First-principles data

LiCu<sub>8</sub> in P-1 was studied in DFT-r2SCAN, where its energy width of the hyperbolic regime equals 0.00 eV, its C*<sub>ab</sub> equals 8, its CIE L* equals 86, its CIE a* equals 1, its b* equals 8 and its minimum plasma frequency over polarization directions equals 7.01 eV.
Within DFT-r2SCAN, a C16 Zr<sub>2</sub>Ni(100) slab (without spin polarization) is found to have a vacuum work function of 3.7 eV.
TlTbCl4 in C2/c was studied in DFT-HSE06 (remark: 4f levels left out), where its calculated bandgap equals 5.6 eV.
Within strained cells' stresses (r2SCAN+rVV10), AgCd<sub>2</sub>GaSe<sub>2</sub>S<sub>2</sub> in Cm (temperature: 600, carriers: electrons, doping: 19) is found to have a longitudinal elastic constant c<sub>l</sub> (input to AMSET) of 73 GPa.
La3HgO in Pm-3m was studied in DFT-r2SCAN, where its calculated bandgap equals 0.0 eV.
Co<sub>2</sub>Pt<sub>3</sub> in I4/mmm was studied in G0W0 from r2SCAN, where its hot-electron lifetime at 2 eV (G0W0) equals 3.2 fs, its single-shot GW inelastic MFP of excited electrons at 2 eV equals 3.1 nm, its single-shot GW inelastic MFP of excited electrons at 5 eV equals 1.94 nm, its hot-hole lifetime at 2 eV (G0W0) equals 3.7 fs and its G0W0 hole inelastic mean free path at 2 eV equals 1.1 nm.
Sc<sub>6</sub>Te<sub>2</sub>Se in C2/m was studied in DFT-r2SCAN, where its cell volume per atom equals 23 Å³/atom.
ordered AuTe0.5S0.5 in #8 was studied in r2SCAN's bands fitted to HSE06's (with spin-orbit coupling), where its band gap used in the calculation (HSE06 with spin-orbit coupling) equals 0.23 eV.
CaLaGa<sub>3</sub>S<sub>7</sub> in Cmm2 was studied in r2SCAN+rVV10, where its shear modulus equals 23 GPa and its Young's modulus equals 61 GPa.
Within DFT-r2SCAN, a CaZn(CO<sub>3</sub>)<sub>2</sub>(11-26) slab in R-3 (remark: perhaps lowered by a distortion) is found to have a surface energy of 0.7 J m-2.
Al<sub>2</sub>Te<sub>2</sub>Se in Imm2 was studied in DFT-HSE06, where its calculated direct band gap equals 2.71 eV and its calculated fundamental gap including spin–orbit effects equals 2.59 eV.
Within DFT-HSE06, Bi3AsTe6 in R3m is found to have a calculated bandgap of 0.7 eV.
La3BiS6 in R-3 (wavelength: 405, thickness: 500, diameter: 20, bias: 1.2, gap: HSE06, bands: semilocal, shift: 0.39) was studied in a photodiode's simulation (drift-diffusion from r2SCAN and HSE06, with an input set by hand) (remark: with an input set by hand), where its photodiode 3 dB bandwidth equals 5.29 GHz, its quantum efficiency η at λ = 405 nm equals 61 %, its η × f<sub>3dB</sub> equals 3.21 GHz and its photodiode saturation current density equals 3050.1 A/cm².
a Sc<sub>3</sub>SnB(310) slab in Pm-3m was studied in DFT-r2SCAN, where its surface energy equals 1.7 J m-2.
CuGePS in R3m was studied in r2SCAN+rVV10, where its cell volume per atom equals 19 Å³/atom.
Within r2SCAN+U, rhombohedral BiFeO<sub>3</sub> in R3c (temperature: 300) is found to have a four-phonon contribution to the total scattering rate of heat-carrying phonons at 300 K (BTE, r2SCAN+U) of 14.0 % and a thermal-conductivity-weighted median phonon mean free path Λ<sub>50</sub> at 300 K (Boltzmann transport, r2SCAN with Hubbard U) of 44.9 nm.
Ti<sub>3</sub>GaN in Cmcm was studied in DFT-r2SCAN, where its electron-phonon resistivity at 300 K equals 30 μΩ cm.
Within DFT-r2SCAN, V<sub>3</sub>Se in I-42m is found to have a formation enthalpy of -0.3 eV atom⁻¹.
Within AMSET without the carriers' screening of phonons (r2SCAN's bands fitted to HSE06's, with spin-orbit coupling), RhSbTe in P2<sub>1</sub>3 is found to have a thermoelectric power from AMSET for 10¹⁹ electrons/cm³ at 600 K of -499 μV K⁻¹, an inverse electron lifetime due to polar phonons in the impurity-free crystal at 600 K of 33.1 per ps, a ratio of POP to total scattering rate for electrons in the pristine crystal at T = 600 K of 91 % and an electron conductivity σ<sub>n</sub> at 600 K (10¹⁹ electrons/cm³, AMSET) of 65 S/cm.
Within DFT-r2SCAN, a CaGeO<sub>3</sub> wollastonite(001) slab in P-1 (remark: perhaps lowered by a distortion) is found to have a surface energy of 0.7 J m-2.
Within DFT-r2SCAN, the (10-11) surface of Y2AgTe in R-3m is found to have a vacuum work function of 3.2 eV.
AgHgSI in P2<sub>1</sub>2<sub>1</sub>2<sub>1</sub> was studied in r2SCAN+rVV10, where its theoretical density equals 6.71 g/cm^3, its formation energy with respect to competing phases equals -7 meV per atom and its cohesive energy per atom equals 2.35 eV atom⁻¹. In experiments on AgHgSI (high-temperature orthorhombic), the density is 6.67 g/cm³ (directly measured density).
Within r2SCAN+rVV10, Lu<sub>7</sub>Ni<sub>2</sub>Te<sub>2</sub> in Imm2 is found to have a theoretical density of 10.06 g/cm^3, a formation energy with respect to competing phases of -11 meV per atom, a cohesive energy per atom of 4.98 eV atom⁻¹ and a total density of states (TDOS) at E<sub>F</sub> of 0.75 per eV per atom.
Within r2SCAN+rVV10, Sc<sub>4</sub>MgIn<sub>3</sub> in Pmma is found to have a cell volume per atom of 22 Å³/atom.